Computed values

Calculations on Ag2AcLaSe4 [P2/m] with r²SCAN yield a mean distance d_avg of the 6 nearest atoms from the Ag site of 2.972 Å.
With PBEsol, we obtain for AgHgBi2As2 [Pm] a mean distance d_avg of the 6 nearest atoms from the Ag site of 2.853 Å.
With r²SCAN, we obtain for K2Ag2ZrSe4 [C2/m] a mean distance d_avg of the 6 nearest atoms from the Ag site of 2.741 Å.